Computed values

Crystal; Space group; System; Theory; Remark; Result
Ti2VMoN2; Imm2; (100) surface, 4.0 Å film; LDA; -; DOS within ~0.2 eV of EF 0.906 states/eV per atom
dibarium nitride (Ba₂N); R-3m, #166; (11-20) face, 6.0 Å film; PBEsol; -; DOS within ~0.2 eV of EF 0.539 states/eV per atom
6R-tantalum diselenide; -; nanosheet, 2 layers; r2SCAN; -; DOS within ~0.2 eV of EF 0.649 states/eV per atom
ordered Hf₀.₅Ti₀.₅Se₂; C2/m, #12; nanosheet, 3 layers; PBE+D3(BJ); doubtful; DOS within ~0.2 eV of EF 0.172 states/eV per atom
fluorite-type Al₂Cu; -; -; PBEsol; -; "DOS within ~0.2 eV of EF 0.280 states/eV per atom; average Fermi velocity 11.39 10⁵ m/s"
YPt₂Si₂; P4/nmm, #129; -; rev-vdW-DF2; -; DOS within ~0.2 eV of EF 0.495 states/eV per atom
(11-20)-oriented CoNiSi₄ surface; R-3m, #166; 3.8 Å film; PBE; -; DOS within ~0.2 eV of EF 0.499 states/eV per atom
(001)-oriented ε-dititanium nitride surface; P4₂/mnm, #136; 6.1 Å film; r2SCAN; -; DOS within ~0.2 eV of EF 0.943 states/eV per atom